DFT results

At the transition-state theory on r2SCAN+rVV10 level, H2 adsorbed on amorphous Si3N4 with 4.3 NH2 and 4.3 NH per nm², carrying the product of Ru(PhEt)(Et-chd) → Ru(PhEt)* + Et-chd (1.16 nm² periodic slab, gas held at 10 Pa) (remark: not checked against measurements; includes a rearrangement of the surface; one patch of a glass that a learned potential made; the precursor's own reaction is doubtful; the reference surface relaxed to a lower form; the slab has a lower form) shows a common logarithm of the fraction of sites occupied by the intact molecule at equilibrium at 250 °C, disregarding reactions of -6.1.
According to optB88-vdW//r2SCAN+rVV10, HfCl4 adsorbed on a full inhibitor layer of (dimethylamino)trimethylsilane (bound by SiMe3(NMe2) + H* → SiC3H9* + C2H7N; 2.3 per nm²) on hydroxylated rutile SnO2(110) carrying 4.7 terminal OH per nm² and 4.7 bridging OH per nm² (supercell area of 1.29 nm²) (remark: not checked against measurements; sensitive to the slab's thickness) has a molecular adsorption energy (negative if bound) of -0.39 eV.
At the transition-state theory on rev-vdW-DF2//r2SCAN+rVV10 level, the reaction Hf(NMe2)4 → C8H23HfN4* + H* (by C-H scission; Hf(NMe2)4 = tetrakis(dimethylamido)hafnium) at a full inhibitor layer of CF3C2H4SH (bound by CF3C2H4SH → C3H4SF3* + ½ H2; 6.1 per nm²) on bare W(110) (1.48 nm² cell, gas at 10 Pa) (remark: not checked against measurements; from a constrained structure, not a true saddle; with estimated vibrations) shows an Arrhenius activation energy for reaction from the adsorbed state (250 °C) of 8.15 eV, a log10(k/s⁻¹) from the adsorbed state at 250 °C of -70.0 and a log10 of the reaction probability at 250 °C of -85.4.
According to transition-state theory on ωB97M-V//r2SCAN+rVV10, the reaction O-H* + SiMe2(C2H4CF3)(NMe2) → O-SiMe2(C2H4CF3)* + HNMe2 (SiMe2(C2H4CF3)(NMe2) = (dimethylamino)dimethyl(3,3,3-trifluoropropyl)silane) on non-crystalline HfO2 with 6.7 surface OH groups per square nanometer (1.19 nm² periodic slab, gas held at 10 Pa) (remark: r2SCAN+rVV10 missed its lab check on sticking probabilities; a higher saddle may lie on the way; an upper limit; one patch of a glass that a learned potential made) has a common logarithm of the net per-site reaction rate in s⁻¹ at 150 °C, competition from other reactions ignored of -0.5, a common logarithm of the net per-site reaction rate in s⁻¹ at 250 °C, competition from other reactions ignored of -0.6, a common logarithm of the net per-site reaction rate in s⁻¹ at 350 °C, competition from other reactions ignored of -1.1 and a common logarithm of the net per-site reaction rate in s⁻¹ at 450 °C, competition from other reactions ignored of -1.5.